Q: What does r²SCAN+rVV10 give for the (10$\bar{1}$0) face of scandium sulfide (Sc$_2$S$_3$) in R$\bar{3}$c, rhombohedral (7.4 Å slab)?
A: The calculated smallest valence-to-conduction band gap at the same k-point is 2.058 eV.
In the lab, bulk Sc2S3 (Fddd) shows a band gap of 2.8 eV.

Task: estimate the optB88-vdW result for the (100) face of Ti-Ir-Au compound TiIrAu in C2/m, monoclinic (17.4 Å slab).
Answer: calculated E$_g$ 0.00 eV

Task: estimate the hybrid DFT (HSE06) result for neutral interstitial Au in Au-Hf-Zr-Sn compound Au$_4$Hf$_2$ZrSn$_4$ in I$\bar{4}$2m, tetragonal (33 atoms/cell).
Answer: calculated energy gap between occupied and unoccupied states 0.000 eV

Q: What does PET-OMat-S (machine-learned potential) give for the Fe-Pt-Ni compound Fe$_4$Pt$_5$Ni$_4$ in I4/m, tetragonal?
A: The Voigt–Reuss–Hill shear modulus is 93.82 GPa, the isotropic Young's modulus in the Voigt–Reuss–Hill (VRH) scheme is 191.0 GPa, the elastic stiffness constant C$_{11}$ is 147.0 GPa, the elastic stiffness constant C$_{12}$ is 22.04 GPa, the elastic stiffness constant C$_{13}$ is 28.15 GPa and the elastic stiffness constant C$_{33}$ is 143.7 GPa.

Q: What does DFT (r2SCAN) give for Au on the Mg site (site 2 of 2) in β-MgMoO$_4$ (1 of 4 replaced)?
A: The net μ$_{spin}$ per cell is 1 Bohr magnetons and the maximum atom-resolved spin moment is 0.525 Bohr magnetons.

Q: What does hybrid DFT (HSE06) give for a neutral missing At atom (site 1 of 4) in CdAt$_3$ in C2, monoclinic (Cd-rich environment, 32 atoms per supercell) (remark: doubtful: it includes the strain energy of another functional's geometry)?
A: The E$_f$ is 1.38 eV.

Task: estimate the MACE-MPA-0 (machine-learned potential) result for the Y-In-Sn compound YInSn in P3m1, trigonal.
Answer: formation enthalpy -0.41 eV per atom

Q: What does DFT-PBEsol give for Na3LuAs2 in C2/m?
A: The lattice parameter a is 7.919 angstrom, the lattice constant b is 4.576 angstrom, the c is 7.112 angstrom, the mass per unit volume is 5.074 g/cc, the mean nearest-neighbor separation is 2.836 angstrom and the mean separation ⟨d⟩ between lutetium and its 6 closest neighbors is 3.020 angstrom.